compound & symmetry & system & theory & remark & result & measured \\
\hline
Sn3SiC4 & P-43m & +0.8% biaxial strain in the (001) plane & DFT (LDA) & - & min. optical phonon freq. at Γ (imag. as negative) 141.7 1/cm; average high-frequency dielectric constant 9.081; long-wavelength index of refraction (isotropic average) 3.014 & - \\
GaAl$_2$Sb$_3$ & No. 119 & +1% uniaxial strain along [001], other dimensions held & MACE-MPA-0 (machine-learned potential) & - & min. optical phonon freq. at Γ (imag. as negative) 59.96 1/cm & - \\
antifluorite disodium sulfide & - & +1% biaxial strain in the (001) plane & DFT-PBE & - & min. optical phonon freq. at Γ (imag. as negative) 177.6 1/cm; average high-frequency dielectric constant 3.490; long-wavelength index of refraction (isotropic average) 1.868; n$_e$ − n$_o$ 0.000 & - \\
InHF2 & P4/mmm & +3% biaxial strain in the (001) plane & DFT-PBEsol & - & min. optical phonon freq. at Γ (imag. as negative) 95.90 1/cm; average high-frequency dielectric constant 2.886 & - \\
Cu$_5$Pt$_3$ & No. 187 & - & SevenNet-0 (machine-learned potential) & - & min. optical phonon freq. at Γ (imag. as negative) -46.94 1/cm & - \\
SiZrO$_4$ & No. 119 & - & SevenNet-l3i5 (machine-learned potential) & - & min. optical phonon freq. at Γ (imag. as negative) -116.0 1/cm & - \\
ReMoO$_5$ & No. 9 & - & MACE-MPA-0 (machine-learned potential) & - & min. optical phonon freq. at Γ (imag. as negative) 78.93 1/cm & - \\
zincblende aluminum monophosphide & No. 216 & +2.25% biaxial strain in the (001) plane & DFT-r2SCAN & - & min. optical phonon freq. at Γ (imag. as negative) 422.8 1/cm & - \\
Zr$_6$AgGa$_2$ & No. 189 & - & SevenNet-0 (machine-learned potential) & - & min. optical phonon freq. at Γ (imag. as negative) 53.09 1/cm & - \\
NaAuSe & No. 129 & - & PET-MAD-S 1.6+D3(BJ) (machine-learned potential) & - & min. optical phonon freq. at Γ (imag. as negative) -64.02 1/cm & - \\
Rb$_4$PF & No. 187 & - & PBE+D3(BJ) & doubtful & min. optical phonon freq. at Γ (imag. as negative) -97.10 1/cm & - \\
HfPtS$_4$ & No. 10 & -0.75% biaxial strain in the (100) plane & SevenNet-0+D3(BJ) (machine-learned potential) & - & min. optical phonon freq. at Γ (imag. as negative) 42.79 1/cm & - \\
2H-tungsten(IV) selenide & - & - & PET-MAD-S 1.6+D3(BJ) (machine-learned potential) & - & min. optical phonon freq. at Γ (imag. as negative) 12.23 1/cm & - \\
YSc$_3$In$_3$N$_7$ & No. 107 & - & PET-OMat-S (machine-learned potential) & - & min. optical phonon freq. at Γ (imag. as negative) 73.34 1/cm & - \\
BaCl2 & Pnma & - & DFT-PBEsol & - & min. optical phonon freq. at Γ (imag. as negative) 32.41 1/cm; average high-frequency dielectric constant 3.393; long-wavelength index of refraction (isotropic average) 1.842 & refractive index 1.73 (α, at 589 nm) \\
B2 NiAl & Pm-3m & -1.6% biaxial strain in the (111) plane & EAM (force field) & - & min. optical phonon freq. at Γ (imag. as negative) 317.0 1/cm & - \\